Simulation summary

With DFT-r2SCAN, we obtain for a Ga<sub>Al</sub> center in AlCuRhTi (F-43m) (substituted fraction x = 1/8) a ΔE<sub>sub</sub> of 0.4 eV.